DFT results

Compound, Symmetry, Functional, Formation energy from the elements [eV atom⁻¹]
MoPd₆In, "P4/mmm, tetragonal", r²SCAN, -0.27
Hf3Co2Si3, Cmcm, r²SCAN, -0.82
Zr2TiNiPd3As4, Pm, r²SCAN, -0.84
Ti₅Fe₄Au, "P4/mmm, tetragonal", r²SCAN, -0.26